DFT results

MgAlInSnO₆ (space group R3) by OFR2 → mixing energy relative to MgIn₂SnO₆ and MgAl₂SnO₆ in the R3 structure 13.71 meV atom⁻¹